Computed values

r2SCAN run on monoclinic HfO₂, Sc-on-Hf substitution (Sc_Hf), charge state -1 finished: radial distance R of the 2 nearest O atoms from Sc = 2.06 Å, Sc–O stretching force constant for the 2 nearest O neighbors = 4.3 eV/Å², Sc–O distance (3rd nearest O atom) = 2.16 Å, Sc–O stretching force constant for the 3rd nearest O atom = 2.1 eV/Å², interatomic distance r(Sc–O) to the 4th closest O atom = 2.18 Å, bond-stretching force constant k between Sc and its 4th closest O atom = 1.8 eV/Å²
r2SCAN run on bixbyite In₂O₃ in Ia3̄, no. 206, Sc-on-In substitution (Sc_In), In site with C2 symmetry, neutral charge state finished: radial distance R of the 2 nearest O atoms from Sc = 2.10 Å, Sc–O stretching force constant for the 2 nearest O neighbors = 4.2 eV/Å², Sc–O distance (3rd to 4th nearest O atoms) = 2.15 Å, k_stretch(Sc–O) for the 3rd–4th nearest O = 3.0 eV/Å², Sc–O distance (5th to 6th nearest O atoms) = 2.21 Å, radial spring constant between scandium and the 5th to 6th closest oxygen atoms = 1.9 eV/Å²
PBEsol run on alpha-Al₂O₃, Sc-on-Al substitution (Sc_Al), electrically neutral finished: radial distance R of the 3 nearest O atoms from Sc = 1.97 Å, Sc–O stretching force constant for the 3 nearest O neighbors = 10.8 eV/Å², Sc–O distance (4th to 6th nearest O atoms) = 2.13 Å, radial spring constant between scandium and the 4th to 6th closest oxygen atoms = 3.6 eV/Å²